* ordered Sn0.25Si0.75O2 (C2/m), -1% [010] uniaxial strain: DFT (PBE) atomic volume 9.0 Å³/atom